First-principles data

With DFT (r2SCAN), we obtain for RbCrCl3 (rubidium chromium chloride) in C2/c a net spin moment of 0.00 Bohr magnetons per atom.
With DFT (r2SCAN), we obtain for KNb5O8 (potassium niobium oxide) in P4/m a net spin moment of 0.00 Bohr magnetons per atom.
Calculations on HfSiO4 in I41/amd with PBE0 yield a net spin moment of 0.00 Bohr magnetons per atom.
With r2SCAN+rVV10, we obtain for ClGdO5Te2 in I4/mmm a net spin moment of 0.00 Bohr magnetons per atom.
Calculations on YMn2B2 in I4/mmm with DFT (r2SCAN) yield a net spin moment of 0.00 Bohr magnetons per atom.
With r2SCAN+rVV10, we obtain for K2TcBr6 in P4/mnc a net spin moment of 0.00 Bohr magnetons per atom.
With DFT (PBE), we obtain for lutetium tungstate in R32 a net spin moment of 0.00 Bohr magnetons per atom.
Calculations on CPS2U4 in R-3m with hybrid DFT (HSE06) yield a net spin moment of 0.12 Bohr magnetons per atom.
With DFT (r2SCAN), we obtain for the Mn-Pd-Ga compound MnPd2Ga4 in P42/mmc a net spin moment of 0.00 Bohr magnetons per atom.
With DFT (PBE), we obtain for ClNdSe in P-62m (remark: 4f moments left out) a net spin moment of 0.00 Bohr magnetons per atom.
With DFT (r2SCAN), we obtain for CaCuSi (calcium copper silicide) in Imm2 a net spin moment of 0.00 Bohr magnetons per atom.
Calculations on CuCo3Se4 in I-42m with DFT (r2SCAN) (remark: the magnetic order is undecided) yield a net spin moment of 0.25 Bohr magnetons per atom.